DFT results

clean Si(001)-2×1, band of the wag of GeH2 bonded to Ge (one mode per cell) at the reacting site after the step Ge2H6(g) → Ge2H5* + H* (at neighbouring atoms of two dimers in one row (bare Si and bare Si)), 2.4 nm² cell by PBEsol (remark: not checked against measurements; the product may have lower forms) => IIR per cell (E ⊥ surface) 18 km/mol
β-Si3N4(0001) with 6.0 NH2 and 6.0 NH per nm², band of the scissor of NH2 bonded to Si (6 modes per cell) at the reacting site before the step N-MoF5* + N2H4 → N-MoF4(NHNH2)* + HF (earlier: MoF6 binds at N-H and loses F as HF; one surface proton had also moved), 1.5 nm² cell by r²SCAN+rVV10 (remark: not checked against measurements) => IIR per cell (E ⊥ surface) 150 km/mol
α-cristobalite SiO2(101) with 4.9 single silanols per nm², band of the C-C stretch of CH3 bonded to C (mixed with the rock of CH3 bonded to C; 2 modes per cell) at the reacting site after the step O-H* + Mo(NtBu)2(NMe2)2 → O-Mo(NtBu)2(NMe2)* + HNMe2, 1.6 nm² cell by r²SCAN+rVV10 (remark: not checked against measurements; the product may have lower forms) => IIR per cell (E ⊥ surface) 0.7 km/mol
Ge(110) with adsorbed H covering the rest of the surface, band of the Si-H stretch of SiH3 bonded to Si (2 modes per cell) at the reacting site after the step Si2H6(g) → Si2H5* + H* (at two bonded surface atoms (bare Ge and bare Ge)), 1.4 nm² supercell by PBEsol (remark: not checked against measurements; the product may have lower forms) => IIR per cell (E ⊥ surface) 57 km/mol
hydroxylated monoclinic HfO2(-111), with 2.3 terminal OH and 2.3 bridging OH per nm², band of the C-C stretch of CH3 bonded to C (mixed with the skeletal bend at Zn bonded to C and two O; one mode per cell) at the reacting site after the step O-H* + ZnEt2 → O-ZnEt* + C2H6, 1.3 nm² cell by rev-vdW-DF2 (remark: not checked against measurements; the product may have lower forms) => IIR per cell (E ⊥ surface) 0.0 km/mol